Simulation summary

[r²SCAN+rVV10//rev-vdW-DF2] CHCHCCHCHCHCCO* fragmentation step giving CHCHCCHCHCHC* + CO* on an Rh(100) slab (remark: the same calculation in rev-vdW-DF2 missed its lab check): barrier height from the adsorbed reactant to the transition state = 0.62 eV
[optB88-vdW//rev-vdW-DF2] elementary step PH₃* → PH₂* + H* on the Al/Cu-terminated η2-CuAl(001) surface, with cell axes ordered b < c < a (remark: the same calculation in rev-vdW-DF2 missed its lab check): barrier height from the adsorbed reactant to the transition state = 0.49 eV, apparent activation energy relative to the gas-phase reactant = -0.22 eV
[r²SCAN+rVV10//rev-vdW-DF2] *Ir(C₂H₄) → *Ir + *C₂H₄ on Ir(100) (remark: the same calculation in rev-vdW-DF2 missed its lab check; an earlier saddle may be higher): barrier height from the adsorbed reactant to the transition state = 0.68 eV
[optB88-vdW//rev-vdW-DF2] the reaction Mo(CH2CHCHCH2)3* → Mo(CH2CHCHCH2)2(CH2CHCCH2)* + H* on Mo(110) precovered with 9.1 NH per nm², 1.75 nm² cell (remark: the same calculation in rev-vdW-DF2 missed its lab check on clean surfaces' barriers; an adsorbed state may be short-lived; the layer has a lower arrangement that the search missed): barrier height from the adsorbed reactant to the transition state = 0.65 eV